Al3GaNb2 (R-3m, #166) was studied in PET-MAD-S 1.6 (machine-learned potential), where its lowest zone-center optical phonon frequency (negative if imaginary) equals 104.6 1/cm.